DFT results

Cd3Li2Cl8 (C2/m) by r2SCAN+rVV10 => ρ 3.49 g/cc, energy above the convex hull of competing phases 19 meV per atom, crystal binding energy relative to isolated atoms 2.99 eV per atom
Bi4Cs2Se7 (P2_1/m) by r2SCAN+rVV10 => ρ 6.39 g/cc, energy above the convex hull of competing phases -4 meV per atom, crystal binding energy relative to isolated atoms 3.12 eV per atom
Co3Mn2Si (P-3m1) by r²SCAN => ρ 7.87 g/cc, energy above the convex hull of competing phases 24 meV per atom, crystal binding energy relative to isolated atoms 4.57 eV per atom, density of states at the Fermi energy 0.23 per eV per atom
Fe3ScSi2 (P6/mmm) by r²SCAN => ρ 5.54 g/cc, energy above the convex hull of competing phases 6 meV per atom, crystal binding energy relative to isolated atoms 5.03 eV per atom, density of states at the Fermi energy 0.17 per eV per atom